Calculated properties

We ran r2SCAN meta-GGA on a (111)-oriented surface of LiO<sub>6</sub>WYYb [P2<sub>1</sub>] (remark: may be polar) and found that its surface energy γ is 1.16 J/m².
We ran r2SCAN meta-GGA on a (010)-oriented surface of K<sub>2</sub>S<sub>2</sub>Zn [Ibam] and found that its IP is 3.88 eV.
We ran HSE06 hybrid DFT on Al<sub>2</sub>Hg<sub>3</sub>Li<sub>2</sub>Mg<sub>2</sub>S<sub>9</sub> [Cm] and found that its calculated band gap E<sub>g</sub> is 2.79 eV.
When the (511) surface of FeCo2Ni2 [Cmmm] is calculated with RPBE, the ΔE_C (RPBE) is 2.28 eV, the ΔE_O (RPBE) is -0.12 eV and the difference in energy of adsorption (C minus O) at the GGA-RPBE level is 2.39 eV.
We ran r²SCAN+rVV10 on Ga5SbAs4 [P21] and found that its crystal density is 5.42 g/cm³, its E<sub>hull</sub> (compound itself excluded from the hull) is 23 meV atom⁻¹ and its E<sub>coh</sub> per atom is 3.39 eV atom⁻¹.
We ran GGA-PBEsol on C<sub>4</sub>HfZr<sub>3</sub> [Pm-3m] and found that its volume is 12.6 Å^3/atom.
When Cu<sub>2</sub>S<sub>4</sub>TiZn [I-42m] is calculated with HSE06 hybrid DFT, the net magnetic moment μ is 0.00 μB per atom.
We ran r2SCAN meta-GGA on B<sub>3</sub>C<sub>3</sub>La [Pm-3n] and found that its E<sub>f</sub> is -0.13 eV atom⁻¹.
When FO<sub>47</sub>Si<sub>23</sub>Tc [P1] is calculated with r2SCAN meta-GGA (remark: the magnetic order is undecided), the net magnetic moment μ is 0.06 μB per atom.
We ran HSE06 hybrid DFT on Mg6NbSb2N9 [C2/m] and found that its calculated band gap E<sub>g</sub> is 2.82 eV.
We ran r2SCAN meta-GGA on HfNi<sub>15</sub>Ti<sub>4</sub> [P4/m] and found that its bulk modulus B is 210 GPa.
We ran r²SCAN+rVV10 on Th2CsAsP2 [#164] and found that its crystal density is 6.48 g/cm³, its E<sub>hull</sub> (compound itself excluded from the hull) is 34 meV atom⁻¹ and its E<sub>coh</sub> per atom is 5.26 eV atom⁻¹.
We ran r2SCAN meta-GGA on a (110)-oriented surface of Al<sub>3</sub>O<sub>6</sub>Sr<sub>2</sub> [I-43m] (remark: may be polar) and found that its surface energy γ is 1.04 J/m².
We ran r²SCAN+rVV10 on ClGaHgS<sub>2</sub> [I-42d] and found that its net magnetic moment μ is 0.00 μB per atom.
We ran r²SCAN+rVV10 on In<sub>9</sub>RhTe<sub>8</sub> [R-3] and found that its volume is 28.4 Å^3/atom.
We ran HSE06 hybrid DFT on Ca9Sc2O12 [P-3m1] and found that its volume is 13.8 Å^3/atom.